DD-PBE0 gives an O vacancy holding one H in amorphous In-Sn oxide (In:Sn = 1:1) (remark: a learned potential made the glass; not checked against measurements) a site-to-site spread (SD) of the lowest single-jump barrier, metal-site H to OH, q = +1 of 0.19 eV.

HSE06 (relaxed in HSE06) predicts that interstitial H in amorphous In-Sn-Zn oxide (In:Sn:Zn = 3:1:2) (remark: a learned potential made the glass; not checked against measurements; in r2SCAN it would probably ionise first at some sites; a larger cell would probably lower r2SCAN's barrier at some sites) has a standard deviation over sites of the lowest single-hop migration barrier for H moving between metal atoms, charge state -1 of 0.52 eV.